Ga2Al2GeO8 [C2/m, #12], neutral vacancy on the O sublattice (VO) (next to 2 Al and 1 Ge), 39-atom cell by DFT (r2SCAN) => mean outward shift of the defect site's first shell of neighbours 0.019 Å, largest shift of a host atom 0.218 Å
In3P2As [P3m1, #156], neutral vacancy on the In sublattice (VIn) (next to 4 P), 24-atom cell by DFT (PBEsol) => mean outward shift of the defect site's first shell of neighbours -0.225 Å, largest shift of a host atom 0.306 Å
Bi2O2Se [I4/mmm, #139], neutral vacancy on the O sublattice (VO), 25-atom cell by DFT (PBE) => mean outward shift of the defect site's first shell of neighbours -0.049 Å, largest shift of a host atom 0.263 Å
Al3BP4 [Cm, #8], neutral vacancy on the B sublattice (VB), 32-atom cell by DFT (PBE) (remark: doubtful: the cell, or its vacuum, may be too small for this result) => mean outward shift of the defect site's first shell of neighbours 0.358 Å, largest shift of a host atom 0.823 Å
Hf3InN4 [Pm-3m, #221], neutral vacancy on the Hf sublattice (VHf), 64-atom cell by DFT (PBEsol) => mean outward shift of the defect site's first shell of neighbours 0.080 Å, largest shift of a host atom 0.136 Å
TaWAl10 [P312, #149], neutral vacancy on the Al sublattice (VAl) (site 1 of 5), 36-atom cell by DFT (r2SCAN) => mean outward shift of the defect site's first shell of neighbours -0.017 Å, largest shift of a host atom 0.060 Å
Ba3GeO5 [I4/mcm, #140], neutral vacancy on the Ba sublattice (VBa) (10-fold site), 36-atom cell by DFT (LDA) => mean outward shift of the defect site's first shell of neighbours 0.205 Å, largest shift of a host atom 0.290 Å
SnPtSSe3 [P3m1, #156], neutral vacancy on the S sublattice (VS), 24-atom cell by PBE+D3(BJ) => mean outward shift of the defect site's first shell of neighbours -0.009 Å, largest shift of a host atom 0.715 Å